PBEsol on HSE06 geometries run on diamond cubic Si (space group Fd-3m), In on Si's site next to Pt on Si's site, charge 0, spin 1/2, about Cs symmetry, nucleus: Pt with 3 Si at 2.32 to 2.34 Å and 1 In at 2.63 Å, part of the defect, 2.34 Å from the atom with the most spin finished: net spin on the atom (in its Voronoi cell) = 0.148 electrons
r2SCAN on HSE06 geometries run on wurtzite gallium(III) nitride, Be-Ca pair (Be_{Ga}–Ca_{Ga}), charge -1, spin 1/2, about C1 symmetry, nucleus: Ga with 4 N at 1.92 to 1.96 Å, 1.96 Å from the atom with the most spin finished: net spin on the atom (in its Voronoi cell) = -0.008 electrons
DD-PBE0 on HSE06 geometries run on ordered Hf0.5Zr0.5O2 (space group Pc, monoclinic), Ag-for-Hf substitution (Ag_{Hf}), polar orthorhombic phase, Hf and Zr in alternate (001) planes, charge 0, spin 1/2, about C1 symmetry, nucleus: Hf with 7 O at 2.09 to 2.25 Å, 3.79 Å from the atom with the most spin finished: net spin on the atom (in its Voronoi cell) = 0.001 electrons
r2SCAN on HSE06 geometries run on 3C-carborundum, B-B pair (B_{C}–B_{C}), 3C polytype, charge +1, spin 1/2, about Cs symmetry, nucleus: Si with 3 C at 1.88 to 1.89 Å and 1 B at 1.96 Å, 1.96 Å from the atom with the most spin, mean of 2 alike (remark: probably depends on the cell's size) finished: net spin on the atom (in its Voronoi cell) = 0.013 electrons
r2SCAN on HSE06 geometries run on monoclinic HfO2 (space group P21/c), C on O's site next to interstitial Li, charge 0, spin 1/2, on the O site with 4 Hf at a mean 2.20 Å, about C1 symmetry, nucleus: C with 1 Li at 2.09 Å and 4 Hf at 2.17 to 2.31 Å, part of the defect and with the most spin finished: net spin on the atom (in its Voronoi cell) = 0.686 electrons
PBEsol on HSE06 geometries run on rutile stannic oxide (space group P4_2/mnm, tetragonal), F-Ga pair (F_{O}–Ga_{Sn}), charge +1, spin 1/2, about Cs symmetry, nucleus: Sn with 6 O at 2.05 to 2.10 Å, 4.71 Å from the atom with the most spin, mean of 2 alike finished: net spin on the atom (in its Voronoi cell) = -0.001 electrons
HSE06 hybrid DFT run on germanium-I, Bi-vacancy complex (Bi_{Ge}–V_{Ge}), at the measured lattice, charge -2, spin 1/2, about Cs symmetry, nucleus: Ge with 4 Ge at 2.46 to 2.52 Å, 2.52 Å from the atom with the most spin, mean of 2 alike (remark: probably depends on the cell's size; sensitive to the k-mesh) finished: net spin on the atom (in its Voronoi cell) = 0.056 electrons, net s spin on the atom (in its PAW sphere) = 0.005 electrons, net p spin on the atom (in its PAW sphere) = 0.028 electrons, net d spin on the atom (in its PAW sphere) = 0.002 electrons
r2SCAN on HSE06 geometries run on monoclinic zirconium oxide, C-Si pair (C_{O}–Si_{Zr}), charge +1, spin 1/2, on the O site with 4 Zr at a mean 2.21 Å, about C1 symmetry, nucleus: C with 1 O at 1.43 Å, 1 Si at 1.86 Å and 2 Zr at 2.38 to 2.79 Å, part of the defect and with the most spin (remark: this charge is never the stable one) finished: net spin on the atom (in its Voronoi cell) = 0.722 electrons
HSE06 hybrid DFT run on HfSiO4 (space group I41/amd), La on Hf's site next to Y on Hf's site, charge 0, spin 1, about C1 symmetry, nucleus: Si with 4 O at 1.60 to 1.62 Å, 6.25 Å from the atom with the most spin (remark: the defect's images may have set the spin's place) finished: net spin on the atom (in its Voronoi cell) = -0.019 electrons, net s spin on the atom (in its PAW sphere) = -0.004 electrons, net p spin on the atom (in its PAW sphere) = -0.011 electrons, net d spin on the atom (in its PAW sphere) = -0.005 electrons
r2SCAN on HSE06 geometries run on A-lanthanum(III) oxide, Zr-for-La substitution (Zr_{La}), charge 0, spin 1/2, about Cs symmetry, nucleus: La with 7 O at 2.36 to 2.69 Å, 4.02 Å from the atom with the most spin, mean of 2 alike (remark: this charge is never the stable one) finished: net spin on the atom (in its Voronoi cell) = 0.007 electrons
PBEsol on HSE06 geometries run on zinc blende Si0.5Ge0.5, Zn-for-Si substitution (Zn_{Si}), an ordered alloy, charge -1, spin 1/2, about Cs symmetry, nucleus: Ge with 3 Si at 2.38 to 2.41 Å and 1 Zn at 2.39 Å, 3.93 Å from the atom with the most spin, mean of 2 alike (remark: probably depends on the cell's size) finished: net spin on the atom (in its Voronoi cell) = 0.023 electrons
r2SCAN on HSE06 geometries run on zinc-blende GaAs (space group F-43m), B on Ga's site next to Ga on As's site, charge +1, spin 1/2, about Cs symmetry, nucleus: Ga with 1 B at 2.09 Å and 2 Ga at 2.57 Å, part of the defect and with the most spin (remark: probably depends on the cell's size) finished: net spin on the atom (in its Voronoi cell) = 0.210 electrons